{"compound": "amorphous Al₂O₃ film surface with an areal OH density of 7.2/nm²", "system": "reaction O-H* + HfCpCl3 → O-Hf(C5H5)Cl2* + HCl (HfCpCl3 = trichloro(cyclopentadienyl)hafnium), surface cell area 1.11 nm²", "method": "optB88-vdW//r2SCAN+rVV10", "remark": "not checked against measurements; one patch of a glass that a learned potential made; other bonds change too; the slab has a lower form", "energy of the adsorbed products relative to the separated reactants [eV]": -1.28, "net reaction energy with reactants and products at infinite separation [eV]": -0.74, "desorption energy of the gaseous by-product [eV]": 0.54}
{"compound": "vitreous CaMgSi₂O₆", "system": "reaction Si-O + H2O → Si-OH + H-O of one molecule with one Si-O bond, one site chosen for a low-lying TS, d(Si–O) = 1.7 Å, ∠Si–O–Si = 126°, 5 O on the attacked Si, 2 Si on the leaving O", "method": "rev-vdW-DF2 on r2SCAN+rVV10 geometries", "remark": "the same calculation in r2SCAN+rVV10 missed its lab check on reaction energies; a learned potential made the glass; other bonds change too; the search is unsure in glasses with a metal", "reaction energy relative to the gas-phase molecule and the pristine glass (negative = exothermic) [eV]": -0.69}